DFT results

According to r2SCAN, an O atom (bonded to 4 In; 3.97 Å from the defect) at interstitial H (charge +1; as a hydroxyl; nearest metals In at 2.5 Å, In at 2.7 Å, In at 2.7 Å, In at 2.8 Å and In at 2.9 Å) in amorphous In-Ga-O with In:Ga = 2:1 (remark: such values missed their lab check; a learned potential made the glass) has an oxygen-17 quadrupolar coupling C_Q of 2.73 MHz and an asymmetry parameter η of the electric field gradient tensor of 0.55.

At the LAK on r²SCAN geometries level, an O atom (bonded to 1 In and 3 Zn; 3.43 Å from the defect) at interstitial H (charge +1; as a hydroxyl; nearest metals Zn at 2.4 Å, Zn at 2.5 Å, Zn at 2.5 Å, Zn at 2.6 Å and Zn at 2.6 Å) in amorphous In-Zn oxide (In:Zn = 1:5) (remark: such values missed their lab check; a learned potential made the glass; includes a lasting rearrangement of the glass) shows an oxygen-17 quadrupolar coupling C_Q of 2.02 MHz.

At the r2SCAN level, an O atom (bonded to 3 In; to 4 In without the defect; 3.74 Å from the defect) at interstitial H (charge -1; as a hydroxyl; nearest metals Zn at 2.3 Å, In at 2.5 Å, Zn at 2.5 Å, In at 2.7 Å and In at 3.0 Å) in amorphous In-Ga-Zn-O (In:Ga:Zn = 3:1:1) (remark: such values missed their lab check; a learned potential made the glass; metals trap two of the electrons, and in HSE06 such forms are almost never as stable as charge +1) shows an oxygen-17 quadrupolar coupling C_Q of 4.38 MHz and an asymmetry parameter η of the electric field gradient tensor of 0.69.

At the LAK on r²SCAN geometries level, an O atom (neighbours Zn at 1.95 Å (which has 4 O), In at 2.10 Å (5 O), In at 2.20 Å (5 O), In at 2.37 Å (6 O); 1.8 Å from the defect) at an O vacancy (charge +2; the missing O was bonded to 2 In and 2 Zn; nearest metals Zn at 1.8 Å, Zn at 2.0 Å, In at 2.4 Å, In at 2.4 Å and Ga at 3.1 Å) in amorphous In-Ga-Zn-O (In:Ga:Zn = 5:1:3) (remark: such values missed their lab check; a learned potential made the glass; includes a lasting rearrangement of the glass; the sign means little, as η is near 1) shows an oxygen-17 quadrupolar coupling C_Q of 1.32 MHz and an asymmetry parameter η of the electric field gradient tensor of 0.96.